Q: What does HSE06 on r2SCAN geometries give for an O atom (bonded to 3 In; 2.70 Å from the defect) at an O vacancy with one H 3.7 Å away (charge -1; as H on metal; the missing O was bonded to 1 In and 2 Ga; the metals nearest to the vacant site are In at 1.5 Å, In at 2.0 Å, In at 2.4 Å, In at 3.3 Å and Ga at 3.3 Å) in amorphous In-Ga-O with In:Ga = 1:1 (remark: such values missed their lab check; a learned potential made the glass; it may ionize in a larger cell; metals trap two of the electrons, and in HSE06 such forms are almost never as stable as charge +1)?
A: The quadrupole coupling C_Q of ¹⁷O is 5.15 MHz.

Q: What does HSE06 give for Cu_In + H near the interface of amorphous HfO2 on amorphous In2O3 (3.2 Å into the amorphous In2O3 from interface 1) (remark: one site in one model)?
A: The net spin moment (charge state +4) is 1 μB and the largest Hirshfeld spin of one atom, on O (charge state +4) is 0.49 μB.

Task: estimate the r2SCAN on HSE06 geometries result for the Hf_Al–N_O complex in theta-aluminum(III) oxide [C2/m, #12] (charge -1, spin 1/2, on the Al site with 6 O at a mean 1.93 Å and the O site with 4 Al at a mean 1.93 Å, about Cs symmetry, nucleus: Hf with 1 N at 2.02 Å and 5 O at 2.04 to 2.29 Å, part of the defect and with the most spin) (remark: hardly checked against measurements for such a metal; the orbital term is left out, and may be large; the isotropic part lacks core polarization).
Answer: isotropic ¹⁷⁷Hf hyperfine coupling a 200 MHz and axial ¹⁷⁷Hf hyperfine coupling b (A∥ = a + 2b) 7.96 MHz

Q: What does r2SCAN give for a Zn atom (bonded to 4 O; 3.70 Å from the defect) at interstitial H (charge -1; as H on metal; nearest metals Zn at 1.6 Å, Zn at 1.7 Å, In at 3.3 Å, Zn at 3.5 Å and In at 3.6 Å) in amorphous In-Zn oxide (In:Zn = 1:1) (remark: such values missed their lab check; a learned potential made the glass; usually not the lowest form at this charge)?
A: The quadrupole coupling C_Q of ⁶⁷Zn is -25.1 MHz and the field-gradient asymmetry η is 0.16.

Task: estimate the transition-state theory with Eckart tunneling on r2SCAN-D4//ωB97X-D3(BJ) result for the homogeneous gas-phase protolytic reaction between ReF6 and CH3OH producing Re(CH3O)F5 and HF (remark: the same calculation in ωB97M-V missed its lab check on rates; strong spin-orbit coupling is left out).
Answer: log10 of the rate constant in cm³ molecule⁻¹ s⁻¹ (100 °C, high-pressure limit) -18.2, log10 of the rate constant in cm³ molecule⁻¹ s⁻¹ (200 °C, high-pressure limit) -17.4, log10 of the rate constant in cm³ molecule⁻¹ s⁻¹ (300 °C, high-pressure limit) -16.8 and log10 of the rate constant in cm³ molecule⁻¹ s⁻¹ (400 °C, high-pressure limit) -16.4

Q: What does HSE06 give for the Er_Zr defect in hafnium zirconate [Cmmm, #65] (remark: a lower state may be missing; the host's gap may be too narrow; not checked against measurements; 4f levels left out)?
A: The transition level above valence band (+1/-1) is 0.40 eV.

Task: estimate the TASK on r2SCAN+rVV10 geometries result for 2H-WSe2 (P63/mmc) with N on 1% of the Se sites (3.2×10²⁰ cm⁻³) (bulk layered crystal, periodic array of neutral dopants, at the undoped r2SCAN+rVV10 lattice, no spin-orbit coupling) (remark: not checked against measurements; its carriers are neither clearly free nor bound).
Answer: shift of the conduction band edge on doping (aligned at the host's cores) 0.032 eV, spectral weight kept by the conduction band edge 96 %, share of the conduction band edge on N 0.1 % and spin splitting of the conduction band edge (minority minus majority) 0.010 eV

Q: What does r2SCAN + harmonic transition-state theory give for an O vacancy near the interface of HfO2 on Ge(001) (1.2 Å into the amorphous HfO2 from interface 1, the upper (001) face of Ge against HfO2, total charge +1, reaction: H in the O vacancy → the vacancy + H on a nearby anion) (remark: one path at one site in one model; the products have a lower arrangement; only H's modes are counted; no tunnelling; not checked against measurements)?
A: The kinetic isotope effect on the reverse rate, hydrogen over deuterium (at 125 °C) is 4.1 and the kinetic isotope effect on the reverse rate, hydrogen over deuterium (at 400 °C) is 2.4.

Task: estimate the PBEsol on rescaled r2SCAN geometries result for an extra S atom in amorphous Ti42Si8N50 (in one cell, at the highest saddle of the easiest endless path, with nearby atoms Ti 2.15, Ti 2.33, Ti 2.52 Å away, without zero-point energy) (remark: not checked against measurements; a site's energy may be too low, if the glass itself settled; a most stable site has a host atom moved to another place, and a lower one may have been missed; for H in metallic glasses such barriers are mostly above the measured ones; a learned potential made the glass).
Answer: activation energy of diffusion 3.30 eV

Q: What does r2SCAN give for polar orthorhombic (Pca21) Hf0.5Zr0.5O2 with Al on 3.12% of the cation sites and P on 3.12% of the cation sites (stress-free, one quasi-random Hf15Zr15AlPO64 cell, uniform polarization reversal through the tetragonal structure) (remark: not checked against measurements; the tetragonal structure is distorted)?
A: The switching barrier is 51.7 meV per formula unit, the energy of the reversed state relative to the start, with the dopants left in place is 16.2 meV per formula unit and the spontaneous polarization (half the charge switched along c) is 42.2 μC/cm².

Task: estimate the HSE06 at r2SCAN's lattice result for the N_P–O_P complex in indium monophosphide (charge +1, Cs symmetry) (remark: the structure may be metastable in r2SCAN).
Answer: bond length N-In (the shortest at the defect, 64-site cell, one k-point) 2.157 Å and mean distance from O to 3 In neighbours (for the defect's O, 64-site cell, one k-point) 2.203 Å

Task: estimate the HSE06 result for the S_Si–F_i complex in elemental silicon (net spin 0 μB at charge +1 and 1 μB at charge 0) (remark: it has rearranged away from the named sites; depends on the cell's size; such barriers missed their lab check, and real ones can be far lower).
Answer: Marcus capture barrier (electron capture at charge +1) 0.02 eV